Computed values

α-cristobalite SiO2(101) with a single-silanol density of 4.9 nm⁻², band of the O-H stretch of weakly hydrogen-bonded OH bonded to Si (one mode per cell) at the reacting site before the step O-HfCl3* + H → O-HfCl2* + HCl (earlier: HfCl4 binds at O-H and loses Cl as HCl), 1.6 nm² surface cell / r2SCAN+rVV10 / bond length averaged over the stretching bonds: 0.963 angstrom / longitudinal Cartesian force constant between the bonded atoms: 48.8 eV/Å² / hydrogen-to-chlorine distance in the hydrogen bond: 2.59 angstrom